DFT results

crystal	case	theory	remark	shift of the mean ΔBE (O 1s − In 3d) from its value in crystalline In2O3 [eV]	change in the average O 1s − Ga 2p binding energy difference relative to crystalline β-Ga2O3 [eV]	shift of the mean ΔBE (O 1s − Zn 2p) from its value in crystalline ZnO [eV]
amorphous InGaZnO4 of low density (5.24 g/cm³)	defect-free, quenched sample 5	r²SCAN ΔSCF	such values missed their lab check; a learned potential made the glass	0.04	-0.27	-0.37